Calculated properties

Formula	Space group	Case	Theory	Remark	Result	observed
rhombohedral LuLiCs2Cl6	R-3m	-	r2SCAN	-	theoretical minimum direct band gap 5.894 eV	-
monoclinic ordered LiCl0.75Br0.25	C2/m	(010)-plane biaxial strain: -1.2%	PBEsol	-	atomic volume 17 Å³/atom	-
orthorhombic ordered Zr0.5Ti0.5Si	Pmmm	under 4 GPa	PBEsol	-	density of electronic states g(E) within roughly 0.2 eV on either side of the Fermi level 0.496 states/eV per atom; average electron speed at the Fermi level 4.921 10⁵ m/s	-
orthorhombic NbTaS5	Pmn21	-	PBE	-	E_form -0.7 eV/atom	-
trigonal ordered GaTe0.5Se0.5	P3m1	-	MACE-MPA-0+D3(BJ) (machine-learned potential)	-	atomic volume 27 Å³/atom	-
hexagonal CuTi	P63/mmc	-	PBEsol	-	D_calc 6.719 g/cm^3; mean nearest-neighbour distance 2.658 Å; unit-cell parameter a 2.658 Å; c 8.998 Å; ⟨dNN⟩ (Ti site, 12-fold coordination) 2.691 Å	CuTi (amorphous): density 6.25 g/cm³
PtNi3GeSi3	Pm	+1.2% uniaxial strain along [010]	PBEsol	-	unit-cell parameter a 5.220 Å; lattice constant b 3.486 Å; c 5.711 Å; D_calc 8.435 g/cm^3; mean nearest-neighbour distance 2.318 Å; shortest Pt nearest-neighbour distance 2.364 Å	-
CrSBr (chromium thiobromide)	-	atomically thin sheet, -1.2% in-plane uniaxial strain perpendicular to the shortest lattice vector	r2SCAN	-	magnetic moment 1.0 μB per atom	-
double perovskite dicesium sodium yttrium hexachloride	-	under 1.5 GPa	revPBE	-	theoretical minimum direct band gap 5.168 eV	-
triclinic NiFe6O8	P-1	-	r2SCAN	-	theoretical band gap on the k-point mesh, which may exceed the true gap (0 if below 0.1 eV) 0.00 eV	-
Sb2SeTe2	-	atomically thin sheet, uniaxially strained by +0.75% along a shortest lattice vector	WC	doubtful	ionisation energy 4.9 eV	-
hexagonal zinc metatitanate	-	-	LDA	doubtful	CBM effective mass 3.24 m₀	-
Nb2O5	Cmmm	+1.6% uniaxial strain along [100], other dimensions held	PW91	doubtful: it includes the strain energy of another functional's geometry	strain energy per atom -10.21 meV/atom	-
orthorhombic MoW2N3	Imm2	Imm2 ordering, 50% unlike pairs	r2SCAN	-	density of electronic states g(E) within roughly 0.4 eV on either side of the Fermi level 0.521 states/eV per atom	-
cubic Pt2ZrLi	Fm-3m	under 2 GPa	PBEsol	-	unit-cell parameter a 6.317 Å; D_calc 12.87 g/cm^3; mean nearest-neighbour distance 2.735 Å; shortest Zr nearest-neighbour distance 2.735 Å; maximum first-shell bond length around zirconium 2.735 Å; change in cell volume -1.243 %	-
orthorhombic ordered Cd0.5Hg0.5S0.25Se0.25Te0.5	Pmm2	-	r2SCAN	-	D_calc 6.571 g/cm^3; mean nearest-neighbour distance 2.672 Å; unit-cell parameter a 4.472 Å; lattice constant b 8.957 Å; c 6.260 Å; ⟨dNN⟩ (Hg site, 4-fold coordination) 2.742 Å	-